Computed values

Crystal, Space group, Case, Theory, Remark, Result
α-cristobalite SiO2(101) surface with 4.9 single silanol groups per nm², -, "band of the Mo-N stretch of N bonded to two C and Mo (one mode per cell) at the reacting site after the step O-H* + Mo(NtBu)2(NMe2)2 → O-Mo(NtBu)2(NMe2)* + HNMe2, in-plane cell area of 1.6 nm²", rev-vdW-DF2, such values missed their lab check in r2SCAN+rVV10; the product may have lower forms, harmonic wavenumber 569 cm^-1
(0001)-oriented β-Si3N4 with 6.0 OH and 6.0 NH surface species per nm², -, "band of the umbrella of CH3 bonded to N (mixed with the antisymmetric deformation of CH3 bonded to N; 6 modes per cell) at the reacting site after the step O-H* + Hf(NMe2)4 → O-Hf(NMe2)3* + HNMe2, in-plane cell area of 1.5 nm²", r2SCAN+rVV10, such values missed their lab check in r2SCAN+rVV10; the product may have lower forms, "intensity-weighted mean harmonic frequency 1451 cm^-1; harmonic freq. (deuterated, H → D) 1106 cm^-1"
Si(100)-(2×1):H with one H bonded to each Si of every dimer, -, "band of the bend of SiH bonded to three Si (4 modes per cell) at the reacting site after the step Si-H* + Hf(NEt2)4 → Si-Hf(NEt2)3* + HNEt2, in-plane cell area of 1.2 nm²", rev-vdW-DF2, the product may have lower forms, intensity-weighted mean harmonic frequency 616 cm^-1
otherwise H-terminated Ge(110), -, "band of the Ge-H stretch of GeH bonded to three Ge (one mode per cell) beside the reacting site before the step AsH3(g) → AsH2* + H* (at two bonded surface atoms (bare Ge and bare Ge)), in-plane cell area of 1.4 nm²", PBEsol, -, harmonic wavenumber 1958 cm^-1
"hydroxylated MgO(111), with 13.1 bridging OH per nm²", -, "band of the symmetric Hf-N stretch of N bonded to two C and Hf (one mode per cell) at the reacting site after the step O-H* + Hf(NMe2)4 → O-Hf(NMe2)3* + HNMe2, 0.9 nm² cell", r2SCAN+rVV10, "such values missed their lab check in r2SCAN+rVV10; the product may have lower forms; less sure, as it couples to atoms that were held", harmonic wavenumber 515 cm^-1
gallium arsenide, -, "H_i–B_Ga center, charge -1, C3v symmetry, local vibrational mode: the 2nd highest of 4, a bend or wag of H across its bond to B, 2-fold degenerate", r2SCAN, -, "harmonic wavenumber 994 cm^-1; ω_harm (64-site cell, 1 k-point) 1013 cm^-1; harmonic vibrational frequency of the deuterated defect (H → D) 713 cm^-1"
gallium nitride, -, "V_Ga–Si_Ga center, charge 0, C1 symmetry, local vibrational mode: the 2nd highest of 7, mostly of atoms other than the defect's Si", r2SCAN, the ground state's spin is unsure; may lie within the host's longitudinal optical band, harmonic wavenumber 762 cm^-1; harmonic vibrational frequency with silicon-30 substituted for the defect's silicon-28 atom 760 cm^-1; harmonic frequency ω with nitrogen-15 substituted for one nitrogen-14 atom at a distance of 1.80 Å from the defect's silicon 756 cm^-1
Rh(111) (clean), -, "band of the Mo-Cl stretch of Cl bonded to Mo (one mode per cell) at the reacting site before the step MoO2Cl* → MoO2* + Cl* (earlier: MoO2Cl2 dissociates at its bond to Cl), in-plane cell area of 1.0 nm²", r2SCAN+rVV10, such values missed their lab check in r2SCAN+rVV10, harmonic wavenumber 413 cm^-1
Ta(110) (clean), -, "band of the bend of CH bonded to two C and Ru (the 6th highest in wavenumber of 6 such; 3 modes per cell) at the reacting site after the step RuCp2 → Ru(C5H5)* + C5H5*, in-plane cell area of 1.2 nm²", PBEsol, such values missed their lab check in r2SCAN+rVV10; the product may have lower forms, intensity-weighted mean harmonic frequency 752 cm^-1
"AlN(10-10), with one OH on each top Al and one H on each top N", -, "band of the bend of NH bonded to three Al (mixed with the bend of OH bonded to Al and Mo; the 2nd highest in wavenumber of 3 such; 2 modes per cell) at the reacting site after the step O-H* + MoO2Cl2 → O-MoO2Cl* + HCl, 0.9 nm² cell", r2SCAN+rVV10, the product may have lower forms, intensity-weighted mean harmonic frequency 955 cm^-1
hafnium oxide, #29, "Zr_Hf–N_O center, charge +1, at a 3-fold site of O, C1 symmetry, local vibrational mode: the only one", HSE06 at r2SCAN's lattice, "its lab check passed, but had no case like this; the structure may be metastable in r2SCAN; may lie within the host's longitudinal optical band", harmonic wavenumber 861 cm^-1
amorphous InGaZnO4 surface carrying 6.9 × 10¹⁴ OH/cm², -, "band of the O-H stretch of OH bonded to Ga and In (one mode per cell) at the reacting site before the step O-H* + TiCl4 → O-TiCl3* + HCl, in-plane cell area of 1.2 nm²", PBEsol, "such values missed their lab check in r2SCAN+rVV10; one small patch, and a learned potential made the glass", harmonic wavenumber 3670 cm^-1
p(2×2)-O on Ru(0001) at a quarter monolayer in hcp hollows, -, "band of the rock of CH3 bonded to C (mixed with the twist of CH2 bonded to C and Zn; the highest in wavenumber of 4 such; one mode per cell) at the reacting site after the step ZnEt2 → ZnEt* + Et*, in-plane cell area of 1.0 nm²", rev-vdW-DF2, such values missed their lab check in r2SCAN+rVV10; the product may have lower forms, harmonic wavenumber 1202 cm^-1
"hydroxylated α-Al2O3(0001), with 15.3 bridging OH per nm²", -, "band of the O-H stretch of hydrogen-bonded OH bonded to two Al (the higher in wavenumber of 2 such; one mode per cell) at the reacting site before the step O-H* + O-Hf(OH)3* → (O)2Hf(OH)2* + H2O (earlier: HfCl4 binds at O-H and loses Cl as HCl, then H2O replaces the grafted group's Cl with OH, releasing HCl (three times)), 1.4 nm² cell", r2SCAN+rVV10, such values missed their lab check in r2SCAN+rVV10, "harmonic wavenumber 3676 cm^-1; harmonic freq. (deuterated, H → D) 2678 cm^-1"
4H-silicon carbide, -, "O_i–Ga_Si center, 4H polytype, charge 0, Cs symmetry, local vibrational mode: the highest of 2, mainly a stretch of C-O", HSE06 at r2SCAN's lattice, -, harmonic wavenumber 1328 cm^-1
Cu(100) (clean), -, "band of the C-H stretch of CH3 bonded to N (2 modes per cell) at the reacting site after the step SiMe3(NMe2) → SiMe3* + NMe2*, in-plane cell area of 1.0 nm²", rev-vdW-DF2, such values missed their lab check in r2SCAN+rVV10; the product may have lower forms, intensity-weighted mean harmonic frequency 2894 cm^-1
zincblende SiGe, -, "P_Si–B_Ge center, an ordered alloy, charge 0, C3v symmetry, local vibrational mode: the 2nd highest of 5", HSE06 at r2SCAN's lattice, -, "ω_harm (64-site cell, 1 k-point) 550 cm^-1"
"fluorinated wurtzite ZnO(10-10), with 11.9 F per nm²", -, "band of the antisymmetric Zn-F stretch of F bonded to two Zn (mixed with the antisymmetric Zn-O stretch of O bonded to four Zn; antisymmetric Zn-F stretch of F bonded to three Zn; 9 modes per cell), in-plane cell area of 1.3 nm²", PBEsol, such values missed their lab check in r2SCAN+rVV10, intensity-weighted mean harmonic frequency 402 cm^-1
Ag(111) (clean), -, "gain peak (mostly the antisymmetric deformation of CH3 bonded to Si) in the infrared difference spectrum (after less before, reacting groups only, field normal to the surface, 20 cm-1 line width) of the step SiMe3(NMe2) → SiMe3* + NMe2*, in-plane cell area of 1.2 nm²", r2SCAN+rVV10, such values missed their lab check in r2SCAN+rVV10; the product may have lower forms, harmonic wavenumber 1439 cm^-1
monoclinic ZrO2, P21/c, "Mg on Zr's site next to N on O's site, charge +3, at a 3-fold site of O, C1 symmetry, local vibrational mode: the 2nd highest of 3, mainly a stretch of O-N", RPBE at r2SCAN's lattice, "its lab check passed, but had no case like this", harmonic wavenumber 1163 cm^-1
(010) facet of beta-phase Ga2O3 hydroxylated to 5.8 terminal and 5.8 bridging OH sites per nm², -, "band of the bend of OH bonded to two Ga (mixed with the Ga-O stretch of OH bonded to Ga; the 6th highest in wavenumber of 6 such; 2 modes per cell), in-plane cell area of 1.4 nm²", rev-vdW-DF2, such values missed their lab check in r2SCAN+rVV10, intensity-weighted mean harmonic frequency 663 cm^-1
p(2×2)-O on Ir(111) at a quarter monolayer in fcc hollows, -, "band of the Ru-O stretch of O bonded to two Ir and Ru (one mode per cell) at the reacting site after the step RuCp2 → Ru(C5H5)* + C5H5*, in-plane cell area of 1.0 nm²", rev-vdW-DF2, such values missed their lab check in r2SCAN+rVV10; the product may have lower forms, harmonic wavenumber 493 cm^-1